Simulation summary

Compound  Symmetry  System  observed  Theory  Result
Cu3O5W  Pm  -  -  r²SCAN+U  magnetization M 0.00 μB/atom
Mn3B  Cmcm  double counting: fixed, bands: pbesol, kelvin: 600  -  PBEsol+DMFT at 600 K with a fixed double counting, paramagnetic  PM-state E_gap (DMFT) 0.0 eV; local magnetic moment at long times in dynamical mean-field theory 2.43 Bohr magnetons; largest instantaneous local magnetic moment along one axis from DMFT 2.95 Bohr magnetons
Fe3Ru4Sc8  Pm-3m  -  -  GGA-PBEsol  theoretical VBM–CBM gap 0.00 eV
NiO  Cmcm  -  NiO (rocksalt, Fm-3m): formation enthalpy -239.7 kJ/mol (298 K)  r²SCAN+U  formation enthalpy -1.04 eV atom⁻¹
CCr2Zn  P63/mmc  -  -  r²SCAN  formation enthalpy 0.03 eV atom⁻¹
zinc-blende GdO  -  -  -  r²SCAN  largest atom-resolved magnetic moment 7.01 Bohr magnetons; μ_0M_s 0.00 T; energy by which FM order is favored over the best competing order -9 meV per magnetic atom
MoNO7Se  P21  -  -  r²SCAN+rVV10  theoretical VBM–CBM gap 1.87 eV
O7Ru2V  Pnma  -  -  r²SCAN+rVV10  mean atomic volume 11.3 Å^3/atom
Nb3U  P4/nmm  -  -  r²SCAN  largest atom-resolved magnetic moment 0.44 Bohr magnetons; μ_0M_s 0.00 T; magnitude of the spin polarization at the Fermi level 0.00 %; energy by which FM order is favored over the best competing order -11 meV per magnetic atom
F6K4Mg2O6OsTa  P3m1  -  -  r²SCAN+rVV10  bulk elastic modulus 86 GPa
PS4Sc  P21/c  -  -  r²SCAN+rVV10  magnetization M 0.00 μB/atom
NiPd2Ag2  R-3m  -  -  r²SCAN  crystallographic density Dx 10.70 g cm⁻³; formation energy ΔEcp relative to the most competing phases 63 meV/atom; cohesive energy of the solid 3.72 eV atom⁻¹; total DOS at the Fermi energy 0.58 per eV per atom
AlLu2N5W  P4/nmm  spin-restricted  -  r²SCAN  formation enthalpy -1.31 eV atom⁻¹
Ag2BGaO4  P21/c  -  -  r²SCAN  formation enthalpy -1.49 eV atom⁻¹
Ba2NiPdNH  Pmmm  -  -  r²SCAN  formation enthalpy -0.54 eV atom⁻¹
monoclinic Ga2S3  -  spin-restricted  Ga2S3 (Cc): cohesive energy 3.92 eV per atom (heats of formation); Ga2S3 (monoclinic, wurtzite superstructure, Cc): density 3.77 g/cm³  r²SCAN+rVV10  crystallographic density Dx 3.67 g cm⁻³; cohesive energy of the solid 3.87 eV atom⁻¹